First-principles data

Crystal & Space group & Case & Functional & Remark & Atomic spin population (Voronoi partitioning) [electrons] \\
\hline
diamond cubic Si & - & carbon interstitial complexed with a substitutional sulfur dopant (C_i–S_Si), charge +1, spin 1/2, about Cs symmetry, nucleus: Si with 4 Si at 2.34 to 2.36 Å, 3.37 Å from the atom with the most spin, mean of 2 alike & PBEsol on HSE06 geometries & another electronic state than HSE06's & 0.016 \\
4H-SiC & - & carbon vacancy defect (Vac_C), 4H polytype, charge -1, spin 1/2, on the quasi-cubic site of C, about Cs symmetry, nucleus: C with 4 Si at 1.87 to 1.93 Å, 1.93 Å from the atom with the most spin, mean of 2 alike & r2SCAN on HSE06 geometries & - & 0.058 \\
monoclinic HfO2 & P21/c, No. 14 & hydrogen interstitial complexed with a lanthanum-for-hafnium substitution (H_i–La_Hf), charge +1, spin 1/2, about C1 symmetry, nucleus: Hf with 7 O at 2.03 to 2.23 Å, 3.1 Å from the atom with the most spin & PBEsol on HSE06 geometries & - & -0.003 \\
quartz (SiO2) & P3221, No. 154 & carbon-for-silicon substitution complexed with a carbon-for-oxygen substitution (C_Si–C_O), charge -1, spin 1/2, about C1 symmetry, nucleus: Si with 4 O at 1.65 to 1.75 Å and 1 C at 2.08 Å, 2.08 Å from the atom with the most spin & r2SCAN on HSE06 geometries & this charge is never the stable one & -0.007 \\
β-Si3N4 & - & carbon interstitial (C_i), charge +1, spin 1/2, about C1 symmetry, nucleus: Si with 4 N at 1.71 to 1.89 Å, 2.74 Å from the atom with the most spin & DD-PBE0 on HSE06 geometries & - & 0.021 \\